PET-MAD-S 1.6+D3(BJ) (machine-learned potential) gives trigonal Ca3Cd2Cu2As4 (No. 164) ((11-20) in-plane biaxial strain of -2.25%) an energy relative to the unstrained cell of 8.443 meV/atom and a mean in-plane stress, positive in tension of -2.949 GPa.
rVV10 predicts that rhombohedral Sr3Bi2Se6 (No. 166) has an elastic constant C13 of 28.18 GPa, an elastic constant C33 of 56.19 GPa, an elastic constant C44 of 30.26 GPa and a Poisson's ratio (Hill average) of 0.254.
DFT (PBEsol) gives cubic Rb3InH6 (No. 225) a static permittivity of 20.6.
HSE06+D3(BJ) gives monoclinic N2Te3O2 (No. 15) a volume of 16.8 Å³/atom.
r2SCAN meta-GGA gives rhombohedral Hf2In2N (No. 166) a resistivity from phonons at 300 K (in the basal plane) of 18.59 μΩ cm, a resistivity from phonons at 300 K (along c) of 33.64 μΩ cm, an electron-phonon coupling constant λ of 0.380 and an electrons' mean free path at 300 K of 8.001 nm.
PET-MAD-S 1.6 (machine-learned potential) gives hexagonal IrIn2 (No. 189) a volume of 19.3 Å³/atom.
OFR2 predicts that hexagonal Ti4InSnC2 (No. 187) (lattice parameters set to Ti4InAlC2 values) has a density of states within about 0.2 eV of the Fermi level of 0.379 states/eV per atom.
DFT (PBEsol) predicts that MgGe2O5 (Cmcm) has a lowest optical phonon at the zone centre (negative if imaginary) of 113.7 cm⁻¹, a mean electronic relative permittivity of 3.870, a mean lattice thermal conductivity at 300 K of 7.466 W/(m K), a mean lattice thermal conductivity at 300 K with a single isotope of each element of 7.527 W/(m K) and a long-wavelength refractive index (mean over directions) of 1.967.
DFT (PBEsol) gives BaPtGa2 (R-3m) an elastic constant C13 of 33.70 GPa, an elastic constant C33 of 87.88 GPa, an elastic constant C44 of 24.17 GPa, a Drude plasma energy (mean over directions) of 4.859 eV, a Drude plasma energy (in the basal plane) of 5.624 eV and a Drude plasma energy (along c) of 2.752 eV.
BEEF-vdW gives τ-MnAl (P4/mmm) a lowest optical phonon at the zone centre (negative if imaginary) of 283.4 cm⁻¹.
r2SCAN meta-GGA gives rhombohedral ordered Sn0.5Ge0.5Se0.5Te0.5 (No. 160) (under an applied pressure of 1 GPa) a calculated band gap of 0.48 eV.
r²SCAN+D3(BJ)-ATM predicts that tetragonal ordered Cd0.25Hg0.5Mg0.25Te (No. 82) has an energy of formation of -0.47 eV/atom.